triclinic TaP4S4Cl5 (P-1) | r2SCAN+rVV10 shifted to the HSE06 gap | refractive index at long wavelengths: 2.25 | electronic permittivity: 5.04 | refractive index at 589 nm: 2.38 | birefringence at long wavelengths: 0.022 | birefringence at 589 nm: 0.045 | onset of direct absorption at 1 per μm: 2.66 eV
trigonal Na2RhO2F (P-3m1) | r2SCAN shifted to the HSE06 gap | refractive index at long wavelengths: 2.01 | electronic permittivity: 4.04 | refractive index at 589 nm: 2.09 | birefringence at long wavelengths: 0.269 | birefringence at 589 nm: 0.320 | Abbe number: 16
triclinic C18H10Cl2N2O (P-1) | r2SCAN+rVV10 shifted to the HSE06 gap | refractive index at long wavelengths: 1.81 | electronic permittivity: 3.27 | refractive index at 589 nm: 1.86 | birefringence at long wavelengths: 0.225 | birefringence at 589 nm: 0.244 | Abbe number: 20
monoclinic Sr2YbNbO6 (P2_1/c) | r2SCAN shifted to the HSE06 gap | refractive index at long wavelengths: 1.87 | electronic permittivity: 3.51 | refractive index at 589 nm: 1.89 | birefringence at long wavelengths: 0.006 | birefringence at 589 nm: 0.006 | Abbe number: 59
RbCaSbCl6 (P312) | r2SCAN+rVV10 shifted to the HSE06 gap | refractive index at long wavelengths: 1.81 | electronic permittivity: 3.26 | refractive index at 589 nm: 1.86 | birefringence at long wavelengths: 0.022 | birefringence at 589 nm: 0.026 | Abbe number: 19
Ag2RuO4 (Pnma) | r2SCAN shifted to the HSE06 gap | refractive index at long wavelengths: 2.83 | electronic permittivity: 8.01 | refractive index at 589 nm: 3.47 | birefringence at long wavelengths: 0.214 | birefringence at 589 nm: 0.475 | onset of direct absorption at 1 per μm: 1.77 eV
monoclinic Ca9Fe2N8 (C2/m) | r2SCAN shifted to the HSE06 gap | refractive index at long wavelengths: 3.75 | electronic permittivity: 14.1 | refractive index at 589 nm: 2.56 | birefringence at long wavelengths: 1.212 | birefringence at 589 nm: 0.365 | onset of direct absorption at 1 per μm: 0.38 eV
monoclinic K3Sc2NpS6 (C2/m) | r2SCAN shifted to the HSE06 gap | refractive index at long wavelengths: 2.28 | electronic permittivity: 5.19 | refractive index at 589 nm: 2.65 | birefringence at long wavelengths: 0.294 | birefringence at 589 nm: 0.770 | onset of direct absorption at 1 per μm: 1.88 eV
C2H12F6N2O6P2U2 (P-1) | r2SCAN+rVV10 shifted to the HSE06 gap | refractive index at long wavelengths: 1.62 | electronic permittivity: 2.62 | refractive index at 589 nm: 1.63 | birefringence at long wavelengths: 0.059 | birefringence at 589 nm: 0.063 | Abbe number: 55
tetragonal Rb4InSbBr12 (P4/mmm) | r2SCAN+rVV10 shifted to the HSE06 gap | refractive index at long wavelengths: 2.01 | electronic permittivity: 4.04 | refractive index at 589 nm: 1.63 | birefringence at long wavelengths: 0.032 | birefringence at 589 nm: 0.029 | onset of direct absorption at 1 per μm: 1.43 eV
monoclinic CaMg5Se6 (C2/m) | r2SCAN shifted to the HSE06 gap | refractive index at long wavelengths: 2.41 | electronic permittivity: 5.79 | refractive index at 589 nm: 2.53 | birefringence at long wavelengths: 0.002 | birefringence at 589 nm: 0.003 | Abbe number: 16
trigonal SrRhSbO6 (P312) | r2SCAN shifted to the HSE06 gap | refractive index at long wavelengths: 2.67 | electronic permittivity: 7.12 | birefringence at long wavelengths: 0.769 | birefringence at 589 nm: 2.035 | onset of direct absorption at 1 per μm: 1.47 eV | calculated onset above band gap: 0.08 eV
tetragonal RbPdAsS4 (I4/mcm) | r2SCAN+rVV10 shifted to the HSE06 gap | refractive index at long wavelengths: 2.15 | electronic permittivity: 4.64 | refractive index at 589 nm: 2.27 | birefringence at long wavelengths: 0.440 | birefringence at 589 nm: 0.543 | Abbe number: 12
K3Yb(PO4)2 (C2/m) | r2SCAN shifted to the HSE06 gap | refractive index at long wavelengths: 1.56 | electronic permittivity: 2.43 | refractive index at 589 nm: 1.57 | birefringence at long wavelengths: 0.016 | birefringence at 589 nm: 0.019 | Abbe number: 65
monoclinic Rb3LiCe2O6 (C2/m) | r2SCAN shifted to the HSE06 gap | refractive index at long wavelengths: 1.88 | electronic permittivity: 3.52 | refractive index at 589 nm: 1.92 | birefringence at long wavelengths: 0.098 | birefringence at 589 nm: 0.112 | Abbe number: 27
orthorhombic Bi2TiO5 (Pnma) | r2SCAN shifted to the HSE06 gap | refractive index at long wavelengths: 2.27 | electronic permittivity: 5.15 | refractive index at 589 nm: 2.36 | birefringence at long wavelengths: 0.057 | birefringence at 589 nm: 0.068 | Abbe number: 20
tetragonal CuMg30AlO32 (P4/mmm) | r2SCAN shifted to the HSE06 gap | refractive index at long wavelengths: 1.68 | electronic permittivity: 2.82 | refractive index at 589 nm: 1.69 | birefringence at long wavelengths: 0.002 | birefringence at 589 nm: 0.003 | Abbe number: 71
triclinic C32H28Ag2F2N2O4 (P-1) | r2SCAN+rVV10 shifted to the HSE06 gap | refractive index at long wavelengths: 1.78 | electronic permittivity: 3.18 | refractive index at 589 nm: 1.83 | birefringence at long wavelengths: 0.352 | birefringence at 589 nm: 0.396 | Abbe number: 24
triclinic Li3BiO(OH)4·2H2O (P-1) | r2SCAN+rVV10 shifted to the HSE06 gap | refractive index at long wavelengths: 1.75 | electronic permittivity: 3.05 | refractive index at 589 nm: 1.78 | birefringence at long wavelengths: 0.050 | birefringence at 589 nm: 0.056 | Abbe number: 38
triclinic C26H20B2F8N8Pd (P-1) | r2SCAN+rVV10 shifted to the HSE06 gap | refractive index at long wavelengths: 1.83 | electronic permittivity: 3.35 | refractive index at 589 nm: 1.90 | birefringence at long wavelengths: 0.552 | birefringence at 589 nm: 0.650 | Abbe number: 15
triclinic K3NS2O6·H2O (P-1) | r2SCAN shifted to the HSE06 gap | refractive index at long wavelengths: 1.56 | electronic permittivity: 2.42 | refractive index at 589 nm: 1.57 | birefringence at long wavelengths: 0.023 | birefringence at 589 nm: 0.025 | Abbe number: 75
rhombohedral Sr4PbO6 (R-3c) | r2SCAN shifted to the HSE06 gap | refractive index at long wavelengths: 1.95 | electronic permittivity: 3.78 | refractive index at 589 nm: 2.00 | birefringence at long wavelengths: 0.017 | birefringence at 589 nm: 0.014 | Abbe number: 24
rhombohedral C22H28Cl6O9 (R3m) | r2SCAN+rVV10 shifted to the HSE06 gap | refractive index at long wavelengths: 1.64 | electronic permittivity: 2.68 | refractive index at 589 nm: 1.65 | birefringence at long wavelengths: 0.034 | birefringence at 589 nm: 0.038 | Abbe number: 53
cubic K4BaNp3O12 (Im-3m) | r2SCAN shifted to the HSE06 gap | refractive index at long wavelengths: 1.97 | electronic permittivity: 3.88 | refractive index at 589 nm: 2.03 | Abbe number: 22 | onset of direct absorption at 1 per μm: 4.12 eV | calculated onset above band gap: 0.57 eV
triclinic C34H26 (P-1) | r2SCAN+rVV10 shifted to the HSE06 gap | refractive index at long wavelengths: 2.00 | electronic permittivity: 4.00 | refractive index at 589 nm: 2.27 | birefringence at long wavelengths: 0.661 | birefringence at 589 nm: 1.185 | onset of direct absorption at 1 per μm: 2.57 eV
monoclinic silicon (C2/m) | r2SCAN shifted to the HSE06 gap | refractive index at long wavelengths: 3.33 | electronic permittivity: 11.1 | refractive index at 589 nm: 3.87 | birefringence at long wavelengths: 0.322 | birefringence at 589 nm: 0.560 | onset of direct absorption at 1 per μm: 2.00 eV [experiment: Si (Fd-3m): refractive index 3.44 (infrared), electronic permittivity 11.6 (single crystal, n squared in transparent region below 1.1 eV)]
C18H18OSi (P21) | r2SCAN+rVV10 shifted to the HSE06 gap | refractive index at long wavelengths: 1.82 | electronic permittivity: 3.31 | refractive index at 589 nm: 1.88 | birefringence at long wavelengths: 0.209 | birefringence at 589 nm: 0.248 | Abbe number: 17
orthorhombic KAmBr3 (Cmcm) | r2SCAN+rVV10 shifted to the HSE06 gap | refractive index at long wavelengths: 1.89 | electronic permittivity: 3.56 | refractive index at 589 nm: 2.10 | birefringence at long wavelengths: 0.121 | birefringence at 589 nm: 0.437 | onset of direct absorption at 1 per μm: 2.18 eV
RhPoBr (C2/m) | r2SCAN+rVV10 shifted to the HSE06 gap | refractive index at long wavelengths: 3.47 | electronic permittivity: 12.0 | refractive index at 589 nm: 4.52 | birefringence at long wavelengths: 0.410 | birefringence at 589 nm: 0.729 | onset of direct absorption at 1 per μm: 1.47 eV
monoclinic palladium(II) bromide (C2/c) | r2SCAN+rVV10 shifted to the HSE06 gap | refractive index at long wavelengths: 2.40 | electronic permittivity: 5.76 | refractive index at 589 nm: 2.71 | birefringence at long wavelengths: 0.618 | birefringence at 589 nm: 0.898 | onset of direct absorption at 1 per μm: 2.40 eV
rhombohedral copper germanate (R-3) | r2SCAN shifted to the HSE06 gap | refractive index at long wavelengths: 1.64 | electronic permittivity: 2.69 | refractive index at 589 nm: 1.67 | birefringence at long wavelengths: 0.062 | birefringence at 589 nm: 0.072 | Abbe number: 26 [experiment: CuGeO3 (Pmma): electronic permittivity 3.5 (along x)]
triclinic C20H14CdN16S2 (P-1) | r2SCAN+rVV10 shifted to the HSE06 gap | refractive index at long wavelengths: 1.85 | electronic permittivity: 3.42 | refractive index at 589 nm: 1.90 | birefringence at long wavelengths: 0.351 | birefringence at 589 nm: 0.388 | Abbe number: 22